With rev-vdW-DF2, we obtain for tetragonal Nb2PdSi2 [P4/mbm] a density of states within about 0.4 eV of the Fermi energy of 0.566 states/eV per atom.